A free-standing 1.47 nm diameter [111] nanowire of CoAl in Pm-3m (74 atoms per repeat, as Al37Co37, 300 K, current along the wire) was studied in PBEsol (remark: not checked against measurements; functionals differ widely on its moments; the k-mesh may miscount a channel), where its ballistic conductance Gb equals 8.53 G₀, its ballistic conductance normalised to cross-sectional area equals 0.388 ×10¹⁵ S/m², its ballistic G/A as a fraction of the bulk value equals 0.884, its CRTA conductivity divided by the bulk value at identical τ equals 0.377 and its ratio of majority-spin to total ballistic conductance equals 36 %.

Within PBEsol, polar orthorhombic (Pca21) Hf0.5Zr0.5O2 with Sr on 6.25% of the cation sites and compensating vacancies on 3.12% of the O sites ((001) film at +2% biaxial strain, one quasi-random Hf15Zr15Sr2O62 cell) (remark: not checked against measurements) is found to have a mean static dielectric constant at fixed strain of 27.2, an out-of-plane static dielectric constant at fixed strain of 28.3, an average high-frequency dielectric constant ε∞ of 5.17, an εaa(0) at fixed strain, a being the long axis of 24.0, a static dielectric constant along b at fixed strain of 29.3 and a static dielectric constant along the polar c axis at fixed strain of 28.3.

Within DD-PBE0 on HSE06 geometries, an Al–Be defect pair (AlGa–BeGa) in β-Ga2O3 in No. 12 (charge +1, spin 1, on the Ga site with 4 O at a mean 1.84 Å and the Ga site with 6 O at a mean 2.00 Å, about C1 symmetry, nucleus: O with 1 Be at 1.73 Å and 2 Ga at 1.93 to 2.13 Å, 2.67 Å from the atom with the most spin) is found to have an a_iso(¹⁷O) of -33.7 MHz, an anisotropic ¹⁷O hyperfine coupling constant b (A∥ = a + 2b) of -58.8 MHz, a ¹⁷O quadrupole coupling constant of -10.4 MHz and a ∫(ρ↑ − ρ↓) dV over the atom's Voronoi cell of 0.757 electrons.

The band of the torsion of OH bonded to Si (mixed with the Hf-C stretch of CH3 bonded to Hf; one mode per cell) at the reacting site after the step O-H* + Hf(MeCp)2Me(OMe) → O-Hf(MeCp)2Me* + MeOH on α-cristobalite SiO2(101) with 4.9 single silanols per nm² (1.6 nm² cell) was studied in rev-vdW-DF2 (remark: not checked against measurements; the product may have lower forms), where its IIR per cell (E ⊥ surface) equals 0.6 km/mol.

The etch step *Sr + *OH + HF(g) + HF(g) → *Sr-F + HF(g) + H2O(g) (HF turning OH into H2O, with a second HF as the proton's relay, with its F going to Sr) on hydroxylated tetragonal SrTiO3 (001), SrO termination, with bridging OH (shared by two Sr) at 3.3 per nm² and lattice OH at 3.3 per nm² (1.21 nm² cell) was studied in r2SCAN+rVV10 (remark: not checked against measurements; no saddle was found; the path doesn't form the gaseous product; the surface is metastable, as it has a lower form), where its activation energy from the initial state equals 0.00 eV.

Al_Si at the coincidence-site-lattice interface between Si-terminated CoSi2(111) and bcc Ta(110) (one solute atom per 1.22 nm², matched at 5:8 surface cells, rotated by 24.7°, Ta strained by 0.5% and -1.5%) was studied in r2SCAN (remark: this method missed its lab check; an idealized interface, with no sites tried inside the Ta; the conductor would break within itself first), where its Rice-Wang ΔW_sep per solute, solute retained on the cleaved CoSi2 surface (< 0 embrittling) equals 0.29 eV and its change in work of separation per unit area, solute on the CoSi2 fracture surface equals 0.04 J/m².

Zr-site Ni (NiZr) in monoclinic ZrO2 (net spin 2 μB at charge +2 and 1 μB at charge +1, in a metastable form at charge +2) was studied in DD-r2SCAN (remark: the same atoms are lower as another defect), where its ΔQ (+2/+1) equals 2.65 amu^½ Å and its max. atomic displacement, +2/+1 equals 0.17 Å.

Within r2SCAN with half a core hole, an O atom (neighbours Ga at 1.88 Å (which has 4 O), Ga at 1.88 Å (4 O), Ga at 1.94 Å (4 O); 2.22 Å from the defect) at an O vacancy (charge +2; the missing O was bonded to 2 In and 2 Ga; nearest metals Ga at 1.7 Å, Ga at 2.2 Å, In at 2.5 Å, In at 2.9 Å and Ga at 3.1 Å) in a-InGaO (In:Ga = 1:5) (1 eV broadening, energy scale calibrated to ZnO's measured peak) (remark: such values missed their lab check; a learned potential made the glass; includes a lasting rearrangement of the glass) is found to have an O K-edge XANES onset energy at σ = 0.25 Mb of 533.24 eV, a centre of gravity of the oxygen K-edge X-ray absorption spectrum over 528–548 eV of 539.14 eV, a position of the 1st of 3 absorption peaks at the O K edge of 535.4 eV, an absorption peak position E_peak at the O K edge (peak 2 of 3) of 539.1 eV and an energy of the 3rd of 3 peaks in the O K-edge XAS spectrum of 545.1 eV.

Within PBE0-D3(BJ)//ωB97X-D3(BJ), the homogeneous gas-phase protolytic reaction between BCl2NH2 and NH3 producing BCl(NH2)2 and HCl is found to have a 298 K reaction enthalpy of -14.6 kJ mol⁻¹.

Within B3LYP-D4/C-PCM, the second saddle point on the aqueous H2O2 cleavage path of the Al-O bond of AlCl2(H2O)-OAl(OH)2(H2O) (cluster model of Al2O3) with the H2O2 O-O bond unbroken (3 further explicit waters, etchant at 1 mol/L, a path on which the metal first binds the new group; at this point: Al-O breaks) is found to have an Al–O distance to the leaving group of 2.649 Å and an imaginary frequency magnitude of 94 cm^-1.

Within binary-encounter-Bethe (BEB) theory on Hartree-Fock orbitals with an ωB97M-V threshold, gaseous TaF4(OiPr) (name: tetrafluoro(isopropoxo)tantalum) (remark: not checked against measurements) is found to have a total cross section for ionization by electron impact at 12 eV of 0.00843 Å² and a total cross section for ionization by electron impact at 15 eV of 0.306 Å².

Within r2SCAN, an O atom (neighbours Ga at 1.83 Å (which has 4 O), Zn at 2.04 Å (4 O), Zn at 2.08 Å (4 O), Zn at 2.23 Å (5 O); 3.88 Å from the defect) at an O vacancy (charge +2; the missing O was bonded to 4 Zn; nearest metals Zn at 1.6 Å, Zn at 1.9 Å, Zn at 2.2 Å, Zn at 2.5 Å and Zn at 3.1 Å) in a-GaZnO (Ga:Zn = 1:5) (remark: not checked against measurements; a learned potential made the glass; includes a lasting rearrangement of the glass; without the cell's charged background, about 0.2 eV higher per unit of positive charge; with the core hole its sign may differ) is found to have an initial-state oxygen 1s core-electron binding energy minus its mean value in the film without defects of 0.00 eV and an initial-state O 1s core-level binding energy shift relative to the same atom in the defect-free structure of -0.82 eV.

The band of the bend of CH bonded to two C, Ir and Pt (mixed with the C-C stretch of CH bonded to two C and Pt; wag of CH2 bonded to C and Ir; the 4th highest in wavenumber of 5 such; one mode per cell) at the reacting site after the step Pt(MeCp)Me3 → C9H15Pt* + H* (Pt(MeCp)Me3 dissociates at a C-H bond of the ring's methyl) on uncovered (111) face of iridium (1.0 nm² cell) was studied in PBEsol (remark: not checked against measurements; the product may have lower forms), where its IIR per cell (E ⊥ surface) equals 0.4 km/mol.

Within LAK + defect scattering theory, an O–vacancy defect pair (O(i)–V(Al)) in orthorhombic Al2 Ti1 in No. 65 (vacancy on the 2d Al site, with the a axis shorter than b) (remark: not checked against measurements) is found to have a Tr(Δρ0)/(3c) (c → 0) of 37.4 μΩ cm per at.%.

Within PBEsol (partly with r2SCAN force constants) + T-matrix and Boltzmann transport, an interstitial Ni atom (Ni(i)) in wurtzite ZnO (charge +2, 2 unpaired electrons, no free-carrier scattering, 1e20 defects/cm³) (remark: the same calculation in r2SCAN missed its lab check on dopants that give free carriers; the defect's scattering is probably a little low; leaves out scattering by the defect's spin or reorientation) is found to have a mean phonon-defect scattering rate at 1.5 THz (force-constant perturbation only) of 3.7 ns⁻¹, a mean phonon-defect scattering rate at 2 THz (force-constant perturbation only) of 44 ns⁻¹, a mean phonon-defect scattering rate at 3 THz (force-constant perturbation only) of 82 ns⁻¹ and a mean phonon-defect scattering rate at 4 THz (force-constant perturbation only) of 94 ns⁻¹.

Within r2SCAN+rVV10, the reaction La-O + HCl → La-Cl + H-O of one molecule with one La-O bond in La2O3 with an amorphous structure (at one 2.46 Å bond picked as typical, with the attacked La bonded to 7 O, and the leaving O to 4 La at angles of 104°, 106° and 135° to the bond) (remark: this method missed its lab check on reaction energies; a learned potential made the glass; other bonds change too; the search is unsure in glasses with a metal; the molecule falls apart with no barrier; the attacked bond doesn't fully break; includes a lasting rearrangement of the glass) is found to have a reaction free energy ΔG (T = 25 °C, p = 1 bar for each gas) of -0.88 eV, a reaction free energy ΔG (T = 400 °C, p = 1 bar for each gas) of -0.32 eV and a reaction free energy ΔG (T = 900 °C, p = 1 bar for each gas) of 0.39 eV.